C3 O1 Ti4 (R-3m, no. 166); r2SCAN; ρ(300 K) 38.0 micro-ohm cm